Calculated properties

Crystal; System; Theory; Remark; Result
wurtzite Al0.67Sc0.33N co-doped with Zn (2.08% of cation sites) and Ti (2.08% of cation sites); stress-free, one quasi-random Al30Sc16TiZnN48 cell, single domain; PBEsol; not checked against measurements; "stiffness matrix element C11 291 GPa; stiffness matrix element C12 150 GPa; stiffness matrix element C13 132 GPa; stiffness matrix element C33 176 GPa; stiffness matrix element C44 95 GPa"
wurtzite GaN with Gd on 16.7% of the cation sites; stress-free, one quasi-random Ga40Gd8N48 cell, single domain; LDA; not checked against measurements; "stiffness matrix element C11 286 GPa; stiffness matrix element C12 134 GPa; stiffness matrix element C13 117 GPa; stiffness matrix element C33 289 GPa; stiffness matrix element C44 73 GPa"
vacancy-compensated Fe-doped Pca2₁ ZrO2, Fe on 12.5% of cation sites and vacancies on 3.12% of O sites; stress-free, one quasi-random Zr28Fe4O62 cell, single domain, axis 1 the long one and 3 along the polarization as counted from fluorite; r²SCAN; "not checked against measurements; the polar phase is strongly distorted"; "stiffness matrix element C11 287 GPa; stiffness matrix element C22 345 GPa; stiffness matrix element C33 350 GPa; stiffness matrix element C23 119 GPa; stiffness matrix element C13 83 GPa; stiffness matrix element C12 112 GPa"
wurtzite Al0.75Sc0.25N with Zn on 2.08% of the cation sites and Zr on 2.08% of the cation sites; stress-free, one quasi-random Al34Sc12ZrZnN48 cell, single domain; HSE06; not checked against measurements; "stiffness matrix element C11 325 GPa; stiffness matrix element C12 147 GPa; stiffness matrix element C13 130 GPa; stiffness matrix element C33 243 GPa; stiffness matrix element C44 104 GPa"
wurtzite GaN with B on 8.33% of the cation sites; (0001) film at +1% biaxial strain, one quasi-random Ga44B4N48 cell, single domain; LDA; not checked against measurements; "stiffness matrix element C11 368 GPa; stiffness matrix element C12 126 GPa; stiffness matrix element C13 100 GPa; stiffness matrix element C33 406 GPa; stiffness matrix element C44 105 GPa"
polar Pca2₁ phase of HfO2 with 3.12 cat.% Gd and 3.12 cat.% Nb; stress-free, one quasi-random Hf30GdNbO64 cell, single domain, axis 1 the long one and 3 along the polarization as counted from fluorite; r²SCAN; not checked against measurements; "stiffness matrix element C11 369 GPa; stiffness matrix element C22 409 GPa; stiffness matrix element C33 399 GPa; stiffness matrix element C23 131 GPa; stiffness matrix element C13 107 GPa; stiffness matrix element C12 141 GPa"
vacancy-compensated Ca-doped Pca2₁ HfO2, Ca on 3.12% of cation sites and vacancies on 1.56% of O sites; stress-free, one quasi-random Hf31CaO63 cell, single domain, axis 1 the long one and 3 along the polarization as counted from fluorite; HSE06; not checked against measurements; "stiffness matrix element C11 366 GPa; stiffness matrix element C22 405 GPa; stiffness matrix element C33 404 GPa; stiffness matrix element C23 130 GPa; stiffness matrix element C13 107 GPa; stiffness matrix element C12 141 GPa"
polar orthorhombic (Pca21) Hf0.5Zr0.5O2 with Ba on 9.38% of the cation sites and compensating vacancies on 4.69% of the O sites; stress-free, one quasi-random Zr15Hf14Ba3O61 cell, single domain, axis 1 the long one and 3 along the polarization as counted from fluorite; LDA; "not checked against measurements; a more distorted form of the stress-free polar phase is lower"; "stiffness matrix element C11 327 GPa; stiffness matrix element C22 290 GPa; stiffness matrix element C33 316 GPa; stiffness matrix element C23 102 GPa; stiffness matrix element C13 139 GPa; stiffness matrix element C12 156 GPa"
wurtzite AlN co-doped with Sr (25% of cation sites) and Ti (25% of cation sites); stress-free, one quasi-random Al24Sr12Ti12N48 cell, single domain; r²SCAN+rVV10; not checked against measurements; "stiffness matrix element C11 223 GPa; stiffness matrix element C12 122 GPa; stiffness matrix element C13 99 GPa; stiffness matrix element C33 196 GPa; stiffness matrix element C44 69 GPa"
vacancy-compensated Er-doped Pca2₁ HfO2, Er on 6.25% of cation sites and vacancies on 1.56% of O sites; stress-free, one quasi-random Hf30Er2O63 cell, single domain, axis 1 the long one and 3 along the polarization as counted from fluorite; HSE06; not checked against measurements; "stiffness matrix element C11 361 GPa; stiffness matrix element C22 403 GPa; stiffness matrix element C33 401 GPa; stiffness matrix element C23 130 GPa; stiffness matrix element C13 106 GPa; stiffness matrix element C12 141 GPa"
wurtzite GaN co-doped with Ca (16.7% of cation sites) and Si (16.7% of cation sites); stress-free, one quasi-random Ga32Ca8Si8N48 cell, single domain; r²SCAN+rVV10; not checked against measurements; "stiffness matrix element C11 282 GPa; stiffness matrix element C12 125 GPa; stiffness matrix element C13 100 GPa; stiffness matrix element C33 289 GPa; stiffness matrix element C44 76 GPa"
polar orthorhombic (Pca21) HfO2 with N on 3.12% of the anion sites and F on 3.12% of the anion sites; stress-free, Hf32O60N2F2 cell, single domain, axis 1 the long one and 3 along the polarization as counted from fluorite; LDA; not checked against measurements; "stiffness matrix element C11 431 GPa; stiffness matrix element C22 418 GPa; stiffness matrix element C33 415 GPa; stiffness matrix element C23 145 GPa; stiffness matrix element C13 136 GPa; stiffness matrix element C12 171 GPa"
polar orthorhombic (Pca21) Hf0.5Zr0.5O2 with Ge on 6.25% of the cation sites; (001) film at 0% biaxial strain, one quasi-random Hf15Zr15Ge2O64 cell, single domain, axis 1 the long one and 3 along the polarization as counted from fluorite; LDA; not checked against measurements; "stiffness matrix element C11 360 GPa; stiffness matrix element C22 393 GPa; stiffness matrix element C33 391 GPa; stiffness matrix element C23 139 GPa; stiffness matrix element C13 117 GPa; stiffness matrix element C12 145 GPa"
wurtzite GaN with Ca on 25% of the cation sites and Si on 25% of the cation sites; stress-free, one quasi-random Ga24Ca12Si12N48 cell, single domain; r²SCAN; not checked against measurements; "stiffness matrix element C11 241 GPa; stiffness matrix element C12 117 GPa; stiffness matrix element C13 102 GPa; stiffness matrix element C33 255 GPa; stiffness matrix element C44 76 GPa"
w-GaN:Lu with Lu at 16.7% of cation sites; stress-free, one quasi-random Ga40Lu8N48 cell, single domain; LDA; not checked against measurements; "stiffness matrix element C11 305 GPa; stiffness matrix element C12 139 GPa; stiffness matrix element C13 119 GPa; stiffness matrix element C33 298 GPa; stiffness matrix element C44 80 GPa"
wurtzite Al0.75Sc0.25N co-doped with Zn (2.08% of cation sites) and Si (2.08% of cation sites); stress-free, one quasi-random Al34Sc12SiZnN48 cell, single domain; HSE06; not checked against measurements; "stiffness matrix element C11 331 GPa; stiffness matrix element C12 146 GPa; stiffness matrix element C13 129 GPa; stiffness matrix element C33 254 GPa; stiffness matrix element C44 105 GPa"
polar orthorhombic (Pca21) HfO2 with Gd on 3.12% of the cation sites and Ta on 3.12% of the cation sites; stress-free, one quasi-random Hf30GdTaO64 cell, single domain, axis 1 the long one and 3 along the polarization as counted from fluorite; r²SCAN+rVV10; not checked against measurements; "stiffness matrix element C11 399 GPa; stiffness matrix element C22 413 GPa; stiffness matrix element C33 398 GPa; stiffness matrix element C23 134 GPa; stiffness matrix element C13 117 GPa; stiffness matrix element C12 155 GPa"
non-centrosymmetric orthorhombic ZrO2 (Pca2_1) with a cation-site Y fraction of 12.5%, a compensating O-site vacancy fraction of 3.12% and dopant clustering on adjacent sites; stress-free, Zr28Y4O62 cell, single domain, axis 1 the long one and 3 along the polarization as counted from fluorite; PBEsol; "not checked against measurements; the polar phase is strongly distorted"; "stiffness matrix element C11 327 GPa; stiffness matrix element C22 381 GPa; stiffness matrix element C33 378 GPa; stiffness matrix element C23 135 GPa; stiffness matrix element C13 111 GPa; stiffness matrix element C12 134 GPa"
wurtzite Al0.75Sc0.25N in which Si replaces 4.17% of the cations and C replaces 4.17% of the anions; stress-free, one quasi-random Al34Sc12Si2C2N46 cell, single domain; r²SCAN+rVV10; not checked against measurements; "stiffness matrix element C11 334 GPa; stiffness matrix element C12 152 GPa; stiffness matrix element C13 129 GPa; stiffness matrix element C33 242 GPa; stiffness matrix element C44 109 GPa"
wz-Al0.83Sc0.17N containing compensating V_cation (4.17% of cation sites) and V_N (4.17% of N sites); stress-free, one quasi-random Al38Sc8N46 cell, single domain; LDA; -; "stiffness matrix element C11 295 GPa; stiffness matrix element C12 138 GPa; stiffness matrix element C13 114 GPa; stiffness matrix element C33 194 GPa; stiffness matrix element C44 94 GPa"
wurtzite AlN co-doped with Mg (16.7% of cation sites) and Zr (16.7% of cation sites); (0001) film at -3% biaxial strain, one quasi-random Al32Mg8Zr8N48 cell, single domain; LDA; not checked against measurements; "stiffness matrix element C11 320 GPa; stiffness matrix element C12 162 GPa; stiffness matrix element C13 129 GPa; stiffness matrix element C33 298 GPa; stiffness matrix element C44 72 GPa"
wurtzite GaN with Mg on 8.33% of the cation sites and Hf on 8.33% of the cation sites; (0001) film at 0% biaxial strain, one quasi-random Ga40Mg4Hf4N48 cell, single domain; LDA; not checked against measurements; "stiffness matrix element C11 324 GPa; stiffness matrix element C12 138 GPa; stiffness matrix element C13 110 GPa; stiffness matrix element C33 325 GPa; stiffness matrix element C44 85 GPa"
w-ZnO:Be with Be at 16.7% of cation sites; stress-free, one quasi-random Zn40Be8O48 cell, single domain; r²SCAN; not checked against measurements; "stiffness matrix element C11 230 GPa; stiffness matrix element C12 128 GPa; stiffness matrix element C13 113 GPa; stiffness matrix element C33 243 GPa; stiffness matrix element C44 47 GPa"
wurtzite-structure AlN; (0001) film at +1% biaxial strain, single domain; PBEsol; not checked against measurements; "stiffness matrix element C11 361 GPa; stiffness matrix element C12 122 GPa; stiffness matrix element C13 106 GPa; stiffness matrix element C33 325 GPa; stiffness matrix element C44 115 GPa"
polar orthorhombic (Pca21) HfO2 with Ti on 9.38% of the cation sites; stress-free, one quasi-random Hf29Ti3O64 cell, single domain, axis 1 the long one and 3 along the polarization as counted from fluorite; r²SCAN+rVV10; not checked against measurements; "stiffness matrix element C11 319 GPa; stiffness matrix element C22 396 GPa; stiffness matrix element C33 387 GPa; stiffness matrix element C23 115 GPa; stiffness matrix element C13 74 GPa; stiffness matrix element C12 112 GPa"
w-AlN:B with B at 8.33% of cation sites; stress-free, one quasi-random Al44B4N48 cell, single domain; HSE06; not checked against measurements; "stiffness matrix element C11 424 GPa; stiffness matrix element C12 145 GPa; stiffness matrix element C13 115 GPa; stiffness matrix element C33 394 GPa; stiffness matrix element C44 129 GPa"
w-AlN:La with La at 16.7% of cation sites; (0001) film at -1% biaxial strain, one quasi-random Al40La8N48 cell, single domain; PBEsol; not checked against measurements; "stiffness matrix element C11 276 GPa; stiffness matrix element C12 139 GPa; stiffness matrix element C13 107 GPa; stiffness matrix element C33 299 GPa; stiffness matrix element C44 70 GPa"
w-Al0.67Sc0.33N:B with B at 8.33% of cation sites; (0001) film at +2% biaxial strain, one quasi-random Al28Sc16B4N48 cell, single domain; PBEsol; not checked against measurements; "stiffness matrix element C11 274 GPa; stiffness matrix element C12 138 GPa; stiffness matrix element C13 123 GPa; stiffness matrix element C33 137 GPa; stiffness matrix element C44 108 GPa"
w-GaN:Dy with Dy at 33.3% of cation sites; stress-free, one quasi-random Ga32Dy16N48 cell, single domain; LDA; not checked against measurements; "stiffness matrix element C11 239 GPa; stiffness matrix element C12 131 GPa; stiffness matrix element C13 123 GPa; stiffness matrix element C33 222 GPa; stiffness matrix element C44 61 GPa"
w-Al0.75Sc0.25N:Lu with Lu at 12.5% of cation sites; stress-free, one quasi-random Al30Sc12Lu6N48 cell, single domain; r²SCAN+rVV10; not checked against measurements; "stiffness matrix element C11 291 GPa; stiffness matrix element C12 151 GPa; stiffness matrix element C13 132 GPa; stiffness matrix element C33 200 GPa; stiffness matrix element C44 101 GPa"
polar orthorhombic (Pca21) HfO2 with Mg on 3.12% of the cation sites and compensating vacancies on 1.56% of the O sites; (111) film at +3% biaxial strain, one quasi-random Hf31MgO63 cell, single domain, axis 1 the long one and 3 along the polarization as counted from fluorite; LDA; not checked against measurements; "stiffness matrix element C11 285 GPa; stiffness matrix element C22 383 GPa; stiffness matrix element C33 388 GPa; stiffness matrix element C23 118 GPa; stiffness matrix element C13 81 GPa; stiffness matrix element C12 106 GPa"
w-GaN:La with La at 16.7% of cation sites; (0001) film at -1% biaxial strain, one quasi-random Ga40La8N48 cell, single domain; r²SCAN; not checked against measurements; "stiffness matrix element C11 270 GPa; stiffness matrix element C12 135 GPa; stiffness matrix element C13 105 GPa; stiffness matrix element C33 295 GPa; stiffness matrix element C44 64 GPa"